First-principles data

DD-PBE0 run on a-In-Ga-Zn-O (In:Ga:Zn = 4:2:3) containing an H_i defect, mean over samples, Fermi level at the conduction band minimum, against ½H2 (remark: a learned potential made the glass; the activation energy is too high, to judge by measurements) finished: formation plus migration energy for long-range diffusion, from the lowest-energy site, charge state +1 = 0.54 eV